Simulation summary

Zn3PbSe4 (space group Pm-3m) was studied in r2SCAN, where its ρ equals 6.906 g/cm³, its mean nearest-neighbour distance equals 2.786 angstrom, its lattice constant a equals 5.571 angstrom, its mean nearest-neighbour (NN) distance of lead for a coordination number of 6 equals 2.786 angstrom and its mean nearest-neighbour (NN) distance of zinc for a coordination number of 6 equals 2.786 angstrom.
GaAl3As2PBi (space group Cm, monoclinic) was studied in HSE06, where its ρ equals 4.622 g/cm³, its mean nearest-neighbour distance equals 2.465 angstrom, its lattice constant a equals 8.189 angstrom, its unit-cell edge length b equals 8.200 angstrom, its cell length c equals 5.783 angstrom and its conventional unit cell angle β equals 90.09 °.
Ba4Na4Se3SF4 (space group I4mm, tetragonal) was studied in HSE06, where its ρ equals 4.282 g/cm³, its mean nearest-neighbour distance equals 2.734 angstrom, its lattice constant a equals 6.219 angstrom, its cell length c equals 19.77 angstrom, its mean nearest-neighbour (NN) distance of selenium for a coordination number of 4 equals 2.873 angstrom and its mean nearest-neighbour (NN) distance of sulfur for a coordination number of 4 equals 2.783 angstrom.
Within r2SCAN, YRu4As12 (space group Im-3, cubic) is found to have a ρ of 7.473 g/cm³, a mean nearest-neighbour distance of 2.493 angstrom, a lattice constant a of 8.521 angstrom and a mean nearest-neighbour (NN) distance of arsenic for a coordination number of 4 of 2.502 angstrom.
LiAgGa2S4 (space group I-4, tetragonal) was studied in HSE06, where its ρ equals 3.794 g/cm³, its mean nearest-neighbour distance equals 2.341 angstrom, its lattice constant a equals 5.681 angstrom, its cell length c equals 10.38 angstrom and its mean nearest-neighbour (NN) distance of gallium for a coordination number of 4 equals 2.289 angstrom.
Within r2SCAN, ordered Sc2Mg0.75Zn0.25Ga (space group Pm-3m, cubic) is found to have a ρ of 4.074 g/cm³, a mean nearest-neighbour distance of 2.917 angstrom, a lattice constant a of 6.816 angstrom, a mean nearest-neighbour (NN) distance of zinc for a coordination number of 8 of 2.882 angstrom and a mean nearest-neighbour (NN) distance of magnesium for a coordination number of 8 of 2.975 angstrom.
Within r2SCAN, Ba3SrBi4O10 (space group Pmc21) is found to have a ρ of 6.555 g/cm³, a mean nearest-neighbour distance of 2.196 angstrom, a lattice constant a of 6.390 angstrom, a unit-cell edge length b of 8.017 angstrom, a cell length c of 14.79 angstrom and a mean nearest-neighbour (NN) distance of strontium for a coordination number of 6 of 2.577 angstrom.
Within r2SCAN, Co12HfTiSi8 (space group P-6m2) is found to have a ρ of 7.616 g/cm³, a mean nearest-neighbour distance of 2.282 angstrom, a lattice constant a of 6.460 angstrom, a cell length c of 6.988 angstrom, a mean nearest-neighbour (NN) distance of titanium for a coordination number of 12 of 2.819 angstrom and a mean nearest-neighbour (NN) distance of hafnium for a coordination number of 12 of 2.834 angstrom.